Crystal	Case	Method	Remark	Result
bare AlN(10-10) surface	C atom (bonded to 3 H and N; one of 4 alike) of intact adsorbed Hf(NEtMe)4, coverage 0.59 per nm²	HSE06 ΔSCF on r2SCAN+rVV10 geometries	its lab check passed, but had no case like this; partly dissociated, with a bond stretched by over 18%; at best metastable, as a reacted form is lower	C 1s binding energy (referenced to the vacuum level of the adsorbate-free surface, calibrated to one measured line) 290.30 eV
interstitial H atom near the interface of a HfO$_{2}$ layer on Si(001)	0.8 Å into the amorphous HfO2 from interface 2, the lower (001) face of Si against HfO2, bonded to 1 O at charge +1, bonded to 2 Hf at charge -1, Fermi level at the VBM of Si, against H2 molecules	r²SCAN	one site in one model; its rebonding leaves an atom further out short of a bond; not checked against measurements	formation energy, charge state 0 1.31 eV
Ge at the Σ11 (113)[1-10] symmetric tilt grain boundary of fcc Rh	one solute atom per 0.84 nm²	r²SCAN	this method missed its lab check	minimum segregation energy over all sites, relative to a substitutional site in bulk Rh (negative if bound) -0.30 eV
reaction MoO2(acac)2(g) + 11 N2H4(g) → Mo(s) + 4 HCN(g) + 6 CO(g) + 18 NH3(g)	acac: acetylacetonate	r2SCAN+rVV10//rev-vdW-DF2	this method missed its lab check, putting depositions too far uphill	electronic contribution to the reaction energy -1.55 eV; Gibbs free energy of reaction at 200 °C and 1 bar partial pressure of each gas -14.65 eV; Gibbs free energy of reaction at 300 °C and 1 bar partial pressure of each gas -17.09 eV; Gibbs free energy of reaction at 400 °C and 1 bar partial pressure of each gas -19.52 eV
nitrided SiO$_{2}$ film on the polar 4H-SiC surfaces	C atom (bonded to 2 H at 1.09 Å and 2 Si at 1.93 to 1.97 Å; bonded to the added H; 1.3 Å into the amorphous SiO2 from the interface at the Si face (0001) of 4H-SiC) at interstitial H (charge 0; spin moment 1 μB; 1.5 Å into the amorphous SiO2 from the interface at the Si face (0001) of 4H-SiC) in a stack	r2SCAN ΔSCF on HSE06 geometries	atoms' shifts narrowly missed their lab check; one small model of the interface; the mean of any spin-split line; includes a wider rearrangement of the stack; atoms move off their sites; includes this model's interface dipole	ΔBE(C 1s) vs. the interior average of defect-free 4H-SiC 0.52 eV
amorphous indium-gallium oxide (1:5 In:Ga)	Ga atom (bonded to 4 O; 3.65 Å from the defect) at interstitial H (charge -1; as H on metal; nearest metals Ga at 1.6 Å, In at 2.3 Å, Ga at 3.0 Å, In at 3.1 Å and Ga at 3.2 Å)	r²SCAN	such values missed their lab check; a learned potential made the glass; usually not the lowest form at this charge	gallium-71 quadrupolar coupling C_Q -18.2 MHz; EFG tensor asymmetry 0.64
reaction Ru(EtCp)2* → Ru(cyclo[C(CHCH3)CHCHCHCH])(EtCp)* + H* on Al-terminated RuAl(100) precovered with 13.6 H per nm²	1.61 nm² cell	harmonic transition-state theory on optB88-vdW//rev-vdW-DF2	the same calculation in rev-vdW-DF2 missed its lab check on clean surfaces' barriers; any barrier to entering the layer is left out; may be too fast, as any rise to the separated fragments isn't counted	log10 of the reactive sticking coefficient at 300 °C, neglecting site blocking by the layer 0.0
the gas-phase ligand exchange HfH2F2 + AlH3 → HfH3F + AlH2F	-	collision-limit rate theory on PBE0-D3(BJ)//ωB97X-D3(BJ)	not checked against measurements; no saddle was found, and the real rate may be far lower; the pair may be trapped as a complex	log10 k$_{∞}$ at 100 °C (upper limit, k$_{∞}$ in cm³ molecule⁻¹ s⁻¹) -17.0; log10 k$_{∞}$ at 200 °C (upper limit, k$_{∞}$ in cm³ molecule⁻¹ s⁻¹) -15.3; log10 k$_{∞}$ at 300 °C (upper limit, k$_{∞}$ in cm³ molecule⁻¹ s⁻¹) -14.2; log10 k$_{∞}$ at 400 °C (upper limit, k$_{∞}$ in cm³ molecule⁻¹ s⁻¹) -13.4